{"compound": "InAs (indium arsenide)", "space_group": "#216", "system": "under (111)[11-2] shear, all other stress components relaxed", "method": "DFT-r2SCAN", "minimum acoustic wave modulus ρv_min² (31.5% shear strain) [GPa]": 4.0}
{"compound": "Ru (ruthenium)", "space_group": "#225", "system": "relaxed [111] tensile loading at a fixed hydrostatic pressure of 4 GPa, with the pressurized crystal as the stress and strain reference", "method": "DFT-r2SCAN", "remark": "past the first instability in r2SCAN", "smallest Christoffel matrix eigenvalue ρv² over all directions at 5% tensile strain [GPa]": 99.1, "smallest Christoffel matrix eigenvalue ρv² over all directions at 10% tensile strain [GPa]": 61.8, "smallest Christoffel matrix eigenvalue ρv² over all directions at 15% tensile strain [GPa]": 47.1}
{"compound": "CoAl (cobalt aluminide)", "space_group": "#221", "system": "under uniaxial strain perpendicular to (100), in-plane lattice parameters fixed", "method": "DFT-r2SCAN", "remark": "run without spin, though a magnetic state lies lower at the highest stress", "smallest Christoffel matrix eigenvalue ρv² over all directions at 18% tensile strain [GPa]": 32.1, "smallest Christoffel matrix eigenvalue ρv² over all directions at 27% tensile strain [GPa]": 18.5}